DFT results

PBEsol predicts that ZrIr2Zn (space group P4/mmm) has a density of states N(E) averaged over approximately E_F ± 0.2 eV of 0.226 states/eV per atom, a polycrystalline shear modulus in the Voigt-Reuss-Hill approximation of 88.34 GPa, a VRH Young's modulus of 234.4 GPa, an elastic constant C11 of 306.7 GPa, an elastic constant C12 of 171.9 GPa and an elastic constant C13 of 190.6 GPa.
PBEsol predicts that cubic Al2Li (space group No. 225) (remark: without LO-TO splitting) has a highest-frequency Γ mode without LO–TO splitting of 475 cm^-1.